First-principles data

With ωB97X-D3(BJ), we obtain for the reactant complex (RC) for the insertion reaction TaF$_{5}$ + SiHCl → Ta(SiHClF)F$_{4}$ in the gas phase (multiplicity: singlet) a Ta–F distance (bond broken in the reaction) of 2.09 Å, a Ta-F Mayer bond order (bond broken by the reaction) of 0.45, a Ta–Si distance (bond formed in the reaction) of 3.30 Å, a tantalum-silicon bond order from Mayer analysis for the bond that the reaction forms of 0.02, a Si–F distance (bond formed in the reaction) of 1.84 Å and a silicon-fluorine bond order from Mayer analysis for the bond that the reaction forms of 0.56.